First-principles data

GaAlBN3 in P21, germanium dopant on a boron site (Ge_B), substituted fraction x = 1/6 by r²SCAN => substitution energy E_sub 4.76 eV
YAg2Si2 in I4/mmm, titanium dopant on an yttrium site (Ti_Y), substituted fraction x = 1/5 by MS1 (remark: doubtful: it includes the strain energy of another functional's geometry) => substitution energy E_sub 2.55 eV
HfMnIr2 in Fm-3m, Ru substituting for Ir, 1 in 16 by vdW-DF2 (remark: doubtful: it includes the strain energy of another functional's geometry) => substitution energy E_sub 0.35 eV
CaCu2O3 in Pmmn, potassium dopant on a calcium site (K_Ca), substituted fraction x = 1/8 by r²SCAN => substitution energy E_sub 3.62 eV
MgSc4Zr in P4/mmm, lutetium dopant on a scandium site (Lu_Sc) (next to 8 Sc and 4 Zr), substituted fraction x = 1/16 by r²SCAN => substitution energy E_sub 0.09 eV
FeNiAl2 in P4/mmm, Cu substituting for Ni, 1 in 8 by r²SCAN => substitution energy E_sub 0.72 eV
černýite (Cu2CdSnS4), germanium dopant on a cadmium site (Ge_Cd), substituted fraction x = 1/4 by GGA-PBEsol => substitution energy E_sub 1.50 eV
zircon-type YVO4, iridium dopant on an yttrium site (Ir_Y), substituted fraction x = 1/6 by DFT-LDA (remark: doubtful: it includes the strain energy of another functional's geometry) => substitution energy E_sub 10.96 eV
Ta4Mo2RuCo in R-3m, titanium dopant on a molybdenum site (Ti_Mo), substituted fraction x = 1/8 by MACE-MPA-0 (machine-learned potential) => substitution energy E_sub 0.62 eV
ordered Sn0.4375Si0.5625 in Cm, aluminum dopant on a silicon site (Al_Si) (site 3 of 9), substituted fraction x = 1/27 by GGA-PBEsol => substitution energy E_sub 0.45 eV
TaFeSi in Pnma, W substituting for Ta, 1 in 8 by GGA-PBEsol => substitution energy E_sub 0.80 eV
LaSc2O4 in I41/amd, lutetium dopant on a scandium site (Lu_Sc), substituted fraction x = 1/8 by optB88-vdW (remark: doubtful: it includes the strain energy of another functional's geometry) => substitution energy E_sub 0.15 eV